1. (101)-oriented α-cristobalite SiO₂ with 4.9 × 10¹⁴ single ≡Si-OH groups per cm², ordered monolayer of the silanetriol C11H27NO3Si (O-H* + R-Si(OH)3 → O-Si(OH)2R* + H2O, R = 11-aminoundecyl), Γ = 2.45 molecules nm⁻², 1/cell: rev-vdW-DF2 (remark: the silanes aren't cross-linked) number of gauche defects in the chains 0 per cell, mean number of surface anchoring bonds 1 per molecule, adsorbate–surface Si–O bond length 1.66 Å
2. InCl₂(OCH₂CF₃)⁻(g) → InCl₂(g) + OCH₂CF₃⁻(g): ωB97M-V//ωB97X-D3(BJ) (remark: not checked against measurements) reaction energy for dissociation at 0 K 3.04 eV
3. SrNi4Sn2 (I4/mcm), r2SCAN structure: HSE06 + Boltzmann transport with a constant relaxation time (remark: the same calculation in r2SCAN missed its lab check on Hall coefficients for a constant mean free path) ordinary RH (B ∥ a, B → 0, 295 K) -1.22 ×10⁻¹⁰ m³/C, ordinary Hall coefficient R0 in the low-field limit (T = 295 K, H ∥ c, negative for electrons) -1.49 ×10⁻¹⁰ m³/C, ordinary Hall effect (OHE) coefficient averaged over orientations at 295 K (weak field, negative for electrons) -1.31 ×10⁻¹⁰ m³/C
4. gaseous SiMe2(nPr), name: dimethyl(propyl)silicon: B2GP-PLYP-D3(BJ)//ωB97X-D3(BJ) (remark: not checked against measurements) vertical IE 7.04 eV, IE_ad 5.99 eV, EA (vertical) 0.20 eV, vertical detachment energy (VDE) of the anion 1.39 eV
5. 4H-SiC(0001), with one H on each top Si atom, band of the skeletal bend at Mo bonded to Cl, two O and Si (mixed with the Mo-Cl stretch of Cl bonded to Mo; one mode per cell) at the reacting site after the step Si-H* + MoO2Cl2 → Si-MoO2Cl* + HCl, 1.0 nm² cell: PBEsol (remark: not checked against measurements; the product may have lower forms) IR intensity per cell with the field normal to the surface 3.2 km/mol
6. amorphous InGaZnO₄ quenched at 270 K/ps, O atom (neighbours Ga at 1.86 Å (which has 4 O), In at 2.15 Å (6 O), In at 2.35 Å (6 O), In at 2.45 Å (6 O)), melt-quench model no. 1, without defects: r²SCAN ΔSCF (remark: not checked against measurements; a learned potential made the glass) XPS chemical shift ΔEb of the O 1s level relative to its mean in the defect-free film 0.07 eV
7. beta-silicon nitride, gallium-for-silicon substitution, q = -1, n_def = 1 × 10²⁰ cm⁻³, no scattering by free carriers: PBEsol (partly with r²SCAN force constants) + T-matrix and Boltzmann transport (remark: the same calculation in r2SCAN missed its lab check on dopants that give free carriers; the defect's scattering is probably a little low; this method makes the pure crystal's conductivity far too high) average inverse relaxation time for phonon-defect scattering at 2 THz (force-constant change ΔK only) 0.26 ns⁻¹, average inverse relaxation time for phonon-defect scattering at 3 THz (force-constant change ΔK only) 2.8 ns⁻¹, average inverse relaxation time for phonon-defect scattering at 4 THz (force-constant change ΔK only) 4.3 ns⁻¹, average inverse relaxation time for phonon-defect scattering at 6 THz (force-constant change ΔK only) 36 ns⁻¹, average inverse relaxation time for phonon-defect scattering at 8 THz (force-constant change ΔK only) 81 ns⁻¹, average inverse relaxation time for phonon-defect scattering at 12 THz (force-constant change ΔK only) 67 ns⁻¹
8. monoclinic gallium(III) oxide, boron-for-gallium substitution, B shifted from the tet. Ga position on relaxation, uncharged, defect conc. 1E20 cm-3: HSE06 (partly with r²SCAN force constants) + T-matrix and Boltzmann transport (remark: the same calculation in r2SCAN missed its lab check) average inverse relaxation time for phonon-defect scattering at 1.5 THz 1.8 ns⁻¹, average inverse relaxation time for phonon-defect scattering at 2 THz 5.7 ns⁻¹, average inverse relaxation time for phonon-defect scattering at 3 THz 22 ns⁻¹, average inverse relaxation time for phonon-defect scattering at 4 THz 62 ns⁻¹, average inverse relaxation time for phonon-defect scattering at 6 THz 86 ns⁻¹